Calculated properties

[PBE0-D3(BJ) on a saddle from the learned potential OrbMol-v2] gas-phase oxidative addition Rh(EtCp) + GeH4 → RhH(EtCp)(GeH3) (remark: not checked against measurements; DFT didn't confirm this saddle): E(TS2) − E(separated reactants), triplet path, step 2 of 2 = -113.3 kJ mol⁻¹
[r2SCAN ΔSCF] am-In2O3, In atom (with a share of the trapped electrons; neighbours O at 2.15, 2.18, 2.19 and 2.32 Å; nearest metal In at 2.88 Å; 2.01 Å from the defect) at an O vacancy (charge 0; the missing O was bonded to 3 In; nearest metals In at 1.8 Å, In at 2.0 Å, In at 2.6 Å, In at 3.5 Å and In at 3.8 Å) (remark: not checked against measurements; a learned potential made the glass; the structure isn't a minimum in HSE06): core-electron binding energy shift ΔCEBE of In 3d from the In mean in the defect-free film = -0.10 eV